Calculated properties

MS2 predicts that Ir2Te (space group P63/mmc) has a DOS near E_F (about ±0.2 eV) of 0.934 states/eV per atom.
TM predicts that Al5NbW2 (space group I4/mmm) has a DOS near E_F (about ±0.2 eV) of 0.532 states/eV per atom.